WC run on trigonal NaLi2AcP2 in #164, substitutional strontium impurity at the actinium site (Sr_Ac), x_Sr = 25% finished: calculated largest energy gap near the Fermi level = 0.932 eV, calculated ε(lowest unoccupied) − ε(highest occupied) = 0.000 eV
PBEsol+SOC run on tetragonal NpB6 in #123, neutral vacant boron site (Va_B) (site 2 of 2), calculated in a cell of 28 atoms (remark: doubtful) finished: net spin magnetic moment per cell = 0.482 μB, maximum local spin moment = 3.088 μB, magnitude of the largest atomic orbital magnetic moment = 2.931 μB